An H atom (of a hydroxyl; nearest O at 0.981 and 1.88 Å; its O has In at 2.08 Å (which has 4 O), In at 2.15 Å (5 O)) at an O vacancy holding two H (charge +2; as one H on metal and a hydroxyl; the missing O was bonded to 4 In; nearest metals In at 2.3 Å, In at 2.3 Å, In at 2.3 Å, In at 2.6 Å and Ga at 3.6 Å) in low-density a-InGaZnO₄ (ρ = 5.53 g/cm³) was studied in LAK on r2SCAN geometries (remark: such values missed their lab check, which had only other elements; a learned potential made the glass), where its nuclear quadrupole coupling constant C_Q of ²H equals 0.247 MHz and its asymmetry parameter η of the electric field gradient tensor equals 0.06.